{"compound": "CH2OH adsorbate on the Ir(111) slab with a pre-existing adlayer of 1.9 Cp rings/nm²", "system": "in-plane cell area 1.61 nm²", "method": "rev-vdW-DF2", "remark": "the layer has a lower arrangement that the search missed", "shortest C–Ir bond length between adsorbate and surface [angstrom]": 2.08, "shortest O–Ir bond length between adsorbate and surface [angstrom]": 2.35, "r(C–H) within the adsorbate [angstrom]": 1.10, "r(C–O) within the adsorbate [angstrom]": 1.48, "r(O–H) within the adsorbate [angstrom]": 0.99}